Computed values

Formula; Symmetry; Case; Theory; Remark; E_b (N_{O}••• + Si_{Hf}× → (N_{O}-Si_{Hf})•••, isolated defects minus complex) [eV]
monoclinic hafnium(IV) oxide; No. 14; defect pair of nitrogen at the oxygen position and silicon at the hafnium position; r2SCAN meta-GGA; the host may rearrange around N_O(+3); 2.67